Calculated properties

## Ti₂HfC₃ (space group No. 71)
DFT (r2SCAN) results
magnetic moment: 0.0 μB/atom